crystal & case & theory & remark & s-like net spin within the atom's PAW radius [electrons] & p spin population ρ$_p$ inside the atom's PAW sphere [electrons] \\
\hline
amorphous InGaZnO4 (cooled at 3 K/ps) & O atom (neighbours Ga at 1.87 Å (which has 4 O), Ga at 1.88 Å (5 O), Zn at 1.99 Å (4 O); 2.63 Å from the defect) at interstitial H (charge 0; as H on metal; nearest metals Zn at 1.8 Å, Zn at 1.9 Å, Ga at 2.5 Å, Zn at 2.8 Å and Ga at 3.2 Å) & HSE06 on r²SCAN geometries & a learned potential made the glass; the structure isn't a minimum in HSE06; this form is never the stable one in HSE06 & 0.003 & 0.057 \\